Calculated properties

| compound | space group | case | functional | remark | result | lab value |
|---|---|---|---|---|---|---|
| MgScZr2 | P4mm | (110) surface, 8.9 Å film | MVS | - | DOS within ~0.2 eV of E_F 1.288 states/eV per atom | - |
| TiNb2Ga2 | - | (100) film, about 14 Å thick (on the ordered crystal's own axes) | r²SCAN-L | doubtful: the cells may be in different spin or electronic states, so their differences needn't come from the stated change | DOS within ~0.2 eV of E_F 0.968 states/eV per atom | - |
| CsRu2As2(101) | #139 | t_film = 3.9 Å | HSE06 hybrid DFT | doubtful | DOS within ~0.2 eV of E_F 0.421 states/eV per atom | - |
| TaPd2(100) | #71 | t_film = 4.3 Å | r2SCAN meta-GGA | - | DOS within ~0.2 eV of E_F 0.849 states/eV per atom | - |
| MnAl | #221 | - | r²SCAN+rVV10 | - | DOS within ~0.2 eV of E_F 0.522 states/eV per atom; average Fermi velocity 5.375 10⁵ m/s; spin polarization near E_F -37.42 %; highest spin moment of any atom 3.295 Bohr magnetons | MnAl (τ, P4/mmm): ordered moment = 1.94 μB (for Mn) |
| Pd4AuIn(100) | #12 | t_film = 12.6 Å | MGGAC | - | DOS within ~0.2 eV of E_F 0.427 states/eV per atom | - |
| BaPdP(100) | #109 | t_film = 8.7 Å | DFT (PBEsol) | - | DOS within ~0.2 eV of E_F 0.705 states/eV per atom | - |
| HfTi4C2N3(110) | #107 | t_film = 4.3 Å | HSE06 hybrid DFT | - | DOS within ~0.2 eV of E_F 0.260 states/eV per atom | - |
| MnFeGa(110) | #107 | t_film = 5.5 Å | r2SCAN meta-GGA | - | DOS within ~0.2 eV of E_F 0.453 states/eV per atom; spin polarization near E_F -21.99 %; highest spin moment of any atom 4.149 Bohr magnetons | - |
| Sr3InAlSi2(100) | #44 | t_film = 8.5 Å | HSE06 hybrid DFT | - | DOS within ~0.2 eV of E_F 0.285 states/eV per atom | - |
| TaNbMoP3 | #8 | - | HSE06 hybrid DFT | - | DOS within ~0.2 eV of E_F 0.319 states/eV per atom | - |
| NaNiO2 | Pmmn | - | mBEEF | doubtful: a missing or small moment may come from starting with too little spin, or none | DOS within ~0.2 eV of E_F 0.231 states/eV per atom | - |
| Ta2MoN3 | #187 | - | r2SCAN meta-GGA | - | DOS within ~0.2 eV of E_F 0.383 states/eV per atom | - |
| La2Zn3Al6(10-10) | #189 | t_film = 20.1 Å | HSE06 hybrid DFT | - | DOS within ~0.2 eV of E_F 0.343 states/eV per atom | - |
| YScRuAg(110) | #99 | t_film = 7.0 Å | HSE12s+SOC | - | DOS within ~0.2 eV of E_F 0.651 states/eV per atom | - |
| Sc3TaNb2C6 | C2/m | (010) surface, 9.5 Å film | DFT (PBEsol) | - | DOS within ~0.2 eV of E_F 0.302 states/eV per atom | - |
| TiAl | I41/amd | (001) surface, 13.1 Å film | DFT-LDA | - | DOS within ~0.2 eV of E_F 0.863 states/eV per atom | - |
| Mg2Au3Ag3(010) | #71 | t_film = 9.6 Å | DFT (PBEsol) | doubtful | DOS within ~0.2 eV of E_F 0.312 states/eV per atom | - |
| AgCu3 | P4/mmm | (110) surface, 5.7 Å film | BEEF-vdW | doubtful | DOS within ~0.2 eV of E_F 0.392 states/eV per atom | - |
| Ti5WMn4 | #123 | - | DFT (PBEsol) | - | DOS within ~0.2 eV of E_F 1.174 states/eV per atom; arithmetic mean of the Voigt and Reuss shear moduli 51.70 GPa; VRH-averaged elastic modulus E 142.8 GPa; elastic constant C11 313.7 GPa; elastic constant C12 144.6 GPa; elastic constant C13 148.5 GPa | - |
| FeCo2Pt | - | (100)-oriented film, ~7 Å thick | HSE06 hybrid DFT | - | DOS within ~0.2 eV of E_F 0.286 states/eV per atom; spin polarization near E_F -26.15 %; highest spin moment of any atom 3.476 Bohr magnetons | - |
| Mg3RuRh2Sn3(10-10) | #189 | t_film = 13.0 Å | r2SCAN meta-GGA | - | DOS within ~0.2 eV of E_F 0.506 states/eV per atom | - |
| Y4PdAg2Ga(10-10) | #166 | t_film = 5.8 Å | HISS | - | DOS within ~0.2 eV of E_F 0.686 states/eV per atom | - |
| SrCoSi(100) | #129 | t_film = 5.8 Å | DFT-LDA | - | DOS within ~0.2 eV of E_F 0.855 states/eV per atom | - |
| Cu2InSn(100) | #59 | t_film = 8.2 Å | HSE06 hybrid DFT | doubtful | DOS within ~0.2 eV of E_F 0.363 states/eV per atom | - |
| Ti4Pd4Au3(101) | #139 | t_film = 9.9 Å | DFT (PBEsol) | - | DOS within ~0.2 eV of E_F 1.102 states/eV per atom | - |
| Sc2Cu2In | #127 | - | BEEF-vdW | - | DOS within ~0.2 eV of E_F 0.803 states/eV per atom | - |
| BaGa3Al | - | (100)-oriented film, ~11 Å thick | r2SCAN meta-GGA | doubtful | DOS within ~0.2 eV of E_F 0.454 states/eV per atom | - |
| Nb2RhCo(110) | #123 | t_film = 7.9 Å | r2SCAN meta-GGA | - | DOS within ~0.2 eV of E_F 1.008 states/eV per atom | - |
| MgSc2Ni(110) | #123 | t_film = 6.8 Å | DFT-LDA | - | DOS within ~0.2 eV of E_F 0.935 states/eV per atom | - |
| MgZr2Mo(110) | #123 | t_film = 9.6 Å | vdW-DF-cx | - | DOS within ~0.2 eV of E_F 1.143 states/eV per atom | - |
| EuIn4 | C2/m | - | r2SCAN meta-GGA | - | DOS within ~0.2 eV of E_F 0.331 states/eV per atom; spin polarization near E_F 26.26 %; highest spin moment of any atom 6.979 Bohr magnetons | - |